Calculated properties

With r2SCAN + T-matrix and Boltzmann transport, we obtain for a Mo atom occupying a B lattice site in c-boron nitride (charge +1, 2 unpaired electrons, no free-carrier scattering, 1e20 defects/cm³) (remark: this method missed its lab check on dopants that give free carriers; the defect's scattering is probably a little low; leaves out scattering by the defect's spin or reorientation) a lattice thermal conductivity κ_L at 200 K of 385 W m-1 K-1, a lattice thermal conductivity κ_L at 400 K of 290 W m-1 K-1 and a lattice thermal conductivity κ_L at 600 K of 251 W m-1 K-1.
With optB88-vdW//rev-vdW-DF2, we obtain for H atom transfer from adsorbed CH₃CH to the Si-terminated NiSi₂(111) surface, leaving CH₂CH* (remark: not checked against measurements) a reaction energy E_rxn, non-interacting separate adsorbates of -0.10 eV.
Calculations on bare α-Fe2O3(01-12) (1.35 nm² cell) with HSE06-D3(BJ)//r2SCAN+rVV10 yield an energy of the slab's highest occupied electronic state, with the vacuum level at zero of -6.78 eV and a vacuum-aligned CBM energy of the slab of -3.55 eV.
With transition-state theory on rev-vdW-DF2//r2SCAN+rVV10, we obtain for bis(ethylcyclopentadienyl)ruthenium adsorbed on a full inhibitor layer of iodoethane (bound by EtI → C2H4* + I* + ½ H2; 2.5 per nm²) on bare ruthenium(0001) (1.57 nm² cell, gas at 10 Pa) (remark: not checked against measurements; with estimated vibrations) a lg θ_eq for molecular adsorption at 250 °C, with no reactions considered of -7.5.
With r2SCAN+rVV10, we obtain for a free-standing (100) slab of polar orthorhombic (Pca21) ZrO₂ with 6 cation layers (polar axis c, with 1 H2O taken up on each face per 26 Å² cell) (remark: not checked against measurements) an effective coordination number in cation layer 1 from the surface, averaged over both faces of 6.1, an effective coordination number in cation layer 2 from the surface, averaged over both faces of 6.6 and an effective coordination number in cation layer 3 from the surface, averaged over both faces of 6.7.
With HSE06 ΔSCF on r2SCAN+rVV10 geometries, we obtain for a surface Hf atom (bonded to 6 O, and to N of the adsorbate; 1.9 Å below the adsorbate-free surface's top heavy atom) beside intact adsorbed aniline on hydroxylated monoclinic HfO2(-111), with 2.3 terminal OH and 2.3 bridging OH per nm² (coverage 0.76 per nm²) (remark: its lab check passed, but had no case like this; less sure for a transition metal in a compound) a ΔBE(Hf 4f7/2) vs. the substrate peak of -0.30 eV.
With harmonic transition-state theory on r2SCAN+rVV10//rev-vdW-DF2, we obtain for the reaction Al(CH3)2* → Al(CH3)* + CH3* on Ni(111) (remark: the same calculation in rev-vdW-DF2 missed its lab check on barriers) a log₁₀ of the forward rate constant k_f (s⁻¹) at 200 °C of 12.2, a log₁₀ of the forward rate constant k_f (s⁻¹) at 300 °C of 12.2, a log₁₀ of the forward rate constant k_f (s⁻¹) at 400 °C of 12.2 and a log10 of the reverse reaction rate per site in s⁻¹ at unit coverages and 300 °C of 7.9.
With ωB97M-V/SMD//B3LYP-D4 with no outer waters, we obtain for aqueous [Pt(C6H5N3)(OH)(H2O)2]⁺ (square planar, singlet, ligand bound by 1 ring N, protonated at ring N; ligand, in any protonation state: benzotriazole) an orbital energy of the HOMO of -9.180 eV, an E_LUMO (possibly a diffuse state) of 0.091 eV, a ΔE_solv (continuum model) of -294.4 kJ/mol and a molecular dipole moment referenced to the center of mass of 8.83 D.
With r²SCAN, we obtain for the 12 O atoms (those within 4 Å of the defect) at an O vacancy (charge +2; the missing O was bonded to 2 In and 2 Ga; nearest metals In at 2.2 Å, Ga at 2.2 Å, Ga at 2.3 Å, In at 2.4 Å and In at 3.0 Å) in amorphous indium gallium zinc oxide with an atomic ratio of In:Ga:Zn = 3:2:1 (remark: not checked against measurements; a learned potential made the glass; includes a lasting rearrangement of the glass; without the cell's charged background, about 0.2 eV higher per unit of positive charge) a mean initial-state O 1s core-level shift (CLS) in binding energy vs. the same atoms without the defect of 0.05 eV.
With rev-vdW-DF2, we obtain for SH on Se's site in free-standing monolayer 2H-WSe2 (remark: a lower bound, as the guest's own compounds aren't counted; not checked against measurements) a formation energy when neutral (W-rich, with S from α-S and H from H2 gas) of 0.17 eV and a formation energy when neutral (Se-rich, with S from α-S and H from H2 gas) of 0.91 eV.
Calculations on the He–Al pair (neutral atoms, isolated) (lowest electronic state found, spin-unrestricted) with scalar-relativistic r2SCAN yield a twice the total spin projection (2S_z) at 2 Å of 1, a twice the total spin projection (2S_z) at 2.2 Å of 1, a twice the total spin projection (2S_z) at 2.4 Å of 1, a twice the total spin projection (2S_z) at 2.6 Å of 1 and a twice the total spin projection (2S_z) at 2.8 Å of 1.
Calculations on RuO₄ on amorphous SiO₂ with 4.1 OH/nm² (coverage 0.69 per nm², intact) with RPA@PBEsol//r2SCAN+rVV10 (remark: not checked against measurements; one small patch, and a learned potential made the glass; the surface is metastable, as it has a lower form) yield an adsorption energy, negative when adsorption is favourable of -0.48 eV.
With HSE06 on r2SCAN geometries, we obtain for an O atom (of a hydroxyl; neighbours In at 2.17 Å (which has 6 O), In at 2.25 Å (6 O), In at 2.29 Å (6 O); H at 0.967 Å; 0.97 Å from the defect) at interstitial H (charge +1; as a hydroxyl; nearest metals In at 2.7 Å, In at 2.7 Å, In at 2.8 Å, In at 3.2 Å and Ga at 3.4 Å) in amorphous indium gallium zinc oxide with an atomic ratio of In:Ga:Zn = 2:1:1 (remark: such values missed their lab check; a learned potential made the glass) a ¹⁷O quadrupolar coupling constant C_Q of -6.65 MHz and an asymmetry parameter η of the electric field gradient tensor of 0.49.
Calculations on the model's 11 Si atoms bonded to two N and two O in the amorphous Si2N2O in a stack of Si2N2O on Si(001) with PBEsol on HSE06 geometries (remark: atoms' shifts narrowly missed their lab check; one small model of the interface; the frozen core made Si's shifts 12% too large in test molecules; includes this model's interface dipole) yield an average initial-state Si 2p core-level shift relative to the mean binding energy inside the silicon of 1.17 eV, a minimum initial-state Si 2p core-level shift relative to the mean line inside the Si of 0.63 eV and an initial-state Si 2p binding energy shift (maximum value, zero at the mean line inside the Si) of 1.41 eV.
With rev-vdW-DF2, we obtain for HNEtMe adsorbed on bare cubic TaN(100), distorted (coverage 0.65 per nm², intact) (remark: the same calculation in r2SCAN+rVV10 missed its lab check; the thin slab distorts; the surface is metastable, as it has a lower form) an adsorption energy, negative when adsorption is favourable of -1.43 eV.
With r2SCAN+rVV10, we obtain for scandium-doped wurtzite GaN (58.3% of cation sites) (stress-free, one quasi-random Sc28Ga20N48 cell) a (Z*_11 + Z*_22)/2 of Sc, mean, with axis 3 along c of 3.09 e, a mean transverse (Born) effective charge Z*_T of Sc for displacement and polarization along c of 3.43 e, a (Z*_11 + Z*_22)/2 of Ga, mean, with axis 3 along c of 2.82 e, a mean transverse (Born) effective charge Z*_T of Ga for displacement and polarization along c of 2.94 e, a (Z*_11 + Z*_22)/2 of N, mean, with axis 3 along c of -2.98 e and a mean transverse (Born) effective charge Z*_T of N for displacement and polarization along c of -3.22 e.
Calculations on the etch step (*Ge)2Si(OH)2 + H2O(g) → (*Ge)Si(OH)3 + *GeH (H2O breaking the Si-Ge back bond; once the site has reacted with 1 H2O) on (2×1) Si₀.₅Ge₀.₅(100) with one hydrogen atom chemisorbed on each atom of the surface dimers (at the Si that starts bonded to O at 1.64, O at 1.65, Ge at 2.38 and Ge at 2.39 Å, whose 2.38 Å bond breaks, 1.22 nm² cell) with transition-state theory on HSE06-D3(BJ)//r2SCAN+rVV10 with a ωB97M-V cluster correction (remark: r2SCAN+rVV10 missed its lab check on barriers; one random arrangement of the alloy) yield a decadic logarithm of the barrier-crossing frequency per vacant site in s⁻¹ from the gas at 1 Torr and 25 °C of -11.1, a decadic logarithm of the barrier-crossing frequency per vacant site in s⁻¹ from the gas at 1 Torr and 250 °C of -5.6, a decadic logarithm of the barrier-crossing frequency per vacant site in s⁻¹ from the gas at 1 Torr and 600 °C of -2.6, a log10 of the rate constant in s⁻¹ for reaction from the adsorbed state at 25 °C of -7.1, a log10 of the rate constant in s⁻¹ for reaction from the adsorbed state at 250 °C of 1.0 and a log10 of the rate constant in s⁻¹ for reaction from the adsorbed state at 600 °C of 5.3.
With LAK on r2SCAN geometries, we obtain for an O atom (bonded to 1 In, 1 Ga and 1 Zn; 3.04 Å from the defect) at an O vacancy holding one H (charge +1; as H on metal; the missing O was bonded to 1 In, 1 Ga and 2 Zn; nearest metals Ga at 1.9 Å, Zn at 2.1 Å, Zn at 2.5 Å, In at 2.6 Å and Ga at 3.5 Å) in InGaZnO₄ quenched into the amorphous state at 3 K ps⁻¹ (remark: such values missed their lab check; a learned potential made the glass) a ¹⁷O quadrupolar coupling constant C_Q of 5.22 MHz.
Calculations on monoclinic ZrO₂, space group P21/c, with Ce substituted on 6.25% of the cation sublattice (clamped to the polar phase's (001) plane at +2% biaxial strain, in its own lowest orientation, one quasi-random Zr30Ce2O64 cell) with PBEsol (remark: not checked against measurements) yield a shortest lattice parameter of the pseudocubic cell of 5.173 angstrom, a second-longest pseudocubic lattice parameter of 5.179 angstrom and a longest pseudocubic lattice parameter of 5.379 angstrom.
With r2SCAN+rVV10, we obtain for the reaction HfCl2* + 2 F* → Hf vacancy + HfF2Cl2(g) at a top Hf atom (originally bonded to 6 F) on amorphous HfF₄ model (1.39 nm² cell) (remark: not checked against measurements; one site of one small amorphous model) a ΔE_des of the etch product of 2.93 eV.
Calculations on the reaction Si-F + H2 → Si-H + HF of one molecule with one Si-F bond in amorphous silicon oxyfluoride (SiOF) whose F atomic fraction is 7% (represented by Si₃₆F₈O₆₈) (at one 1.59 Å bond picked for a low transition state, with the attacked Si bonded to F at 1.59, O at 1.60, O at 1.60 and O at 1.62 Å, and the leaving F to 1 Si, with the molecule beside it, before it reacts) with r2SCAN+rVV10 (remark: the glass is a bond-switching model) yield a net atomic charge on the attacked Si (Bader) of 3.28 e, a leaving F Bader charge of -0.85 e, a net atomic charge of the molecule's attacking H from Bader analysis of 0.01 e and an AIM charge on the hydrogen atom being transferred of -0.01 e.
Calculations on the gas-phase reaction [AlMe2Br]2 → 2 AlMe2Br with PBE0-D3(BJ) yield an enthalpy of dissociation at 298 K of 126.8 kJ/mol and a reaction entropy at 298 K and 1 bar of 190 J/(mol K).
With ωB97M-V/SMD//B3LYP-D4, we obtain for the first intermediate in the aqueous cleavage of the Si-N bond of Si(OH)3-NHSi(CH3)3 (a cluster model of SiCN) by F⁻ (3 further explicit waters, etchant at 1 mol/L, associative path; at this point: adduct) a Si-N WBO (bond to leaving group) of 0.71, an IAO charge on the central Si atom of 1.86 e, a leaving N atom charge (IAO) of -1.16 e and a Wiberg index of the Si–F bond just formed of 0.45.
Calculations on gaseous SnS2 (name: tin disulfide) with ωB97M-V without VV10//ωB97X-D3(BJ) (remark: not checked against measurements) yield an orientationally averaged static electronic polarizability of 12.7 Å^3.
With r2SCAN on HSE06 geometries, we obtain for a silicon–carbon divacancy in 4H-silicon carbide (4H polytype, charge -1, spin 1/2, on the quasi-cubic site of C and the quasi-cubic site of Si, about Cs symmetry, nucleus: Si with 4 C at 1.78 to 1.91 Å, 3.69 Å from the atom with the most spin, mean of 2 alike) (remark: the isotropic part lacks core polarization) a ²⁹Si Fermi contact term of 5.52 MHz and an anisotropic ²⁹Si hyperfine constant b (A∥ = a + 2b) of -0.27 MHz.
Calculations on the reaction Si-H + HF → Si-F + H2 of one molecule with one Si-H bond in hydrogenated amorphous silicon, with 10% H (modelled as H12Si108) (at the bond with the lowest transition state found) with PBE0-D3(BJ) on r2SCAN+rVV10 geometries (remark: barely checked against measurements; a learned potential made the glass; probably about 0.2 eV too low, to judge by coupled cluster on molecules) yield an activation energy relative to the molecule's lowest-energy state next to the bond of 1.39 eV.
Calculations on SnCl₄(ads) on bare α-phase Al₂O₃(0001) (coverage 0.73 per nm², reacted: split into SnCl3 (on Al and O) and Cl (on Al), 1 Sn-Cl bond opened) with RPBE-D3//r2SCAN+rVV10 (remark: not checked against measurements; other products may be lower) yield a reaction energy for chemisorption from the gas, with reaction at the surface (negative = exothermic) of -3.52 eV.
Calculations on the Y–Rh pair (neutral atoms, isolated) (lowest electronic state found, spin-unrestricted) with scalar-relativistic PBE0 (remark: unlike r2SCAN's) yield a twice the total spin projection (2S_z) at 0.5 Å of 0.00.
Calculations on the prereaction complex for gas-phase formation of AlCl₂I and HCl from AlCl₃ and HI by protonolysis (singlet) with r2SCAN-D4//ωB97X-D3(BJ) (remark: not checked against measurements) yield a H − H(separated reactants) at 298 K of -33.7 kJ/mol.
Calculations on a single H atom inserted into amorphous Pd₈₀Si₂₀ (in one cell, at the most stable site, with nearby atoms Pd 1.78, Pd 1.81, Pd 1.85, Pd 1.87 Å away, without zero-point energy) with r²SCAN (remark: this method missed its lab check on diffusion barriers; a learned potential made the glass) yield a solution energy E_s per dissolved atom at the energetically preferred site, from H₂ gas of -0.15 eV.
With rev-vdW-DF2, we obtain for surface decomposition of CHCHCHCHCHCH₂CHC* to CHCHCHCHCHCHCHC* + H* on the Al termination of θ-CuAl₂(001) a C-H bond length in the transition state (breaking bond) of 1.57 angstrom, an imaginary frequency of the transition state (magnitude, rigid slab) of 935 cm^-1, a net Bader charge of the adsorbate at the transition state of -3.93 e and a ZPE(TS) − ZPE(reactant state) of -0.17 eV.
With rev-vdW-DF2, we obtain for Si in place of one Mo atom 2.3 Å below the Mo/Si-terminated tetragonal MoSi2(110) surface (Si relaxes off the site) (remark: this method missed its lab check on pure metals; metastable, as a structure with a displaced host atom lies lower) a substitution energy of Si for Mo relative to bulk Si and bulk Mo of 3.48 eV and a segregation energy relative to the equivalent site 4.6 Å below the surface (negative if this site is favored) of -0.93 eV.